Computed values

According to r2SCAN+rVV10, the reaction H* + H* → H2(g) (recombinative desorption) at neighbouring atoms of two dimers in one row (Si-H and Si-H) on otherwise clean germanium (001)-(2×1) surface whose top atomic layer is silicon (2.56 nm² surface cell) (remark: a bare dimer is flat rather than buckled in some state) has a TS distance between the two H atoms that become bonded of 0.83 Å, a TS bond length of the shorter of the two Si–H bonds that are cleaved of 2.15 Å, a R(Si-H) in the transition-state geometry, longer of the two bonds broken of 2.15 Å and a lower bound on the TS imaginary frequency of 289 1/cm. At the r2SCAN+rVV10 level, the reaction O-AlEt2* + H → O-AlEt(CH2CH2)* + H2 (hydrogen abstraction by a radical; following O-H* + AlEt3 → O-AlEt2* + C2H6; the grafted Al is bonded to one O and one OH of the surface) on α-cristobalite SiO$_{2}$(101) with a single-silanol density of 4.9 nm⁻² (1.63 nm² supercell) shows a H-H distance at the transition state (a bond that the reaction forms) of 1.00 Å, a TS bond length of the scissile C-H bond of 1.29 Å and a TS imaginary frequency (lower bound) of 1031 1/cm. At the r2SCAN+rVV10 level, the reaction H* + H* → H2(g) (recombinative desorption) at an adatom and the nearest rest atom (N-H and Al-H) on H-covered AlN(0001)-2×2 with N adatoms (1.00 nm² supercell) shows a H-H distance at the transition state (a bond that the reaction forms) of 0.89 Å, a TS bond length of the scissile N-H bond of 1.73 Å, a TS bond length of the scissile Al-H bond of 2.16 Å and a TS imaginary frequency (lower bound) of 495 1/cm. According to r2SCAN+rVV10, the reaction H* + H* → H2(g) (recombinative desorption) at two top atoms that surface each other across a trough (Ga-H and N-H) on otherwise clean GaN(10$\bar{1}$0) surface (1.32 nm² surface cell) has a TS distance between the two H atoms that become bonded of 0.87 Å, a TS bond length of the Ga–H bond that is cleaved of 1.91 Å, a TS bond length of the N–H bond that is cleaved of 1.63 Å and a lower bound on the TS imaginary frequency of 458 1/cm.